{"formula": "Si3P4", "sg": "P63/m", "xc": "DFT (LDA)", "remark": "doubtful: it includes the strain energy of another functional's geometry", "energy per atom referenced to the I4̄3d structure [meV atom⁻¹]": 59.65}
{"formula": "BeZnS2", "sg": "P3m1", "case": "-1.5% biaxial strain in the (0001) plane", "xc": "GW (G0W0@PBE)", "calculated band gap E_g [eV]": 4.26}